Simulation summary

Formula & Space group & System & Functional & Remark & γ_surf [J m-2] \\
\hline
(001) alpha-WSi2 surface & - & slab thickness = 15.6 Å & rev-vdW-DF2 & - & 2.70 \\
(001) C49 TiSi2 surface & Cmcm, No. 63 & slab thickness = 3.6 Å & DFT-PBE & doubtful: it includes the strain energy of another functional's geometry & 1.73 \\
NiSi2 & Fm-3m & (110) surface, 5.7 Å film & DFT-PBE & doubtful: it includes the strain energy of another functional's geometry & 1.29 \\
MgHg2STe2 & P3m1 & (11-20) surface, 6.7 Å film & PET-OMAD-S (machine-learned potential) & - & 0.21 \\
(11-20) InBPAs surface & P3m1, No. 156 & slab thickness = 5.6 Å & vdW-DF-C09 & doubtful: it includes the strain energy of another functional's geometry & 0.57 \\
(110) CaB6 surface & Pm-3m, No. 221 & slab thickness = 11.7 Å & PET-OMat-S+D3(BJ) (machine-learned potential) & - & 3.19 \\
(100) WGe2 surface & I4/mmm, No. 139 & slab thickness = 6.6 Å & r2SCAN+rVV10 & doubtful: it includes the strain energy of another functional's geometry & 2.41 \\
(11-20) AlB2-type ScB2 surface & - & slab thickness = 10.9 Å & BLYP & doubtful: it includes the strain energy of another functional's geometry & 2.58 \\